| Formula | Case | Functional | Remark | Transition level above valence band of amorphous La2O3 (+3/+1) [eV] |
|---|---|---|---|---|
| near-interfacial V_O defect with one H atom added, a-La$_2$O$_3$ on a-SiO$_2$ | 0.5 Å deep in a-La$_2$O$_3$, measured from interface 1 | HISS | one site in one model; the passivant doesn't stay bonded at the defect; a nearby site is lower; a lower state of another sort isn't counted; includes a wider rearrangement of the stack; an unsure charge correction; the same calculation in HSE06 missed its lab check | 2.15 |